crystal, symmetry, system, functional, result
TeO2, Fdd2, -, r²SCAN, electron Frohlich coupling 1.98; electron polaron binding 130 meV; electron polaron mass 1.0 m_e; mean longitudinal polar phonon 64 meV
NaYMgWO6, "P21, monoclinic", at 300 K, r²SCAN, median free path (heat carriers) 50 nm; median speed (heat carriers) 3.1 km/s; median lifetime (heat carriers) 13 ps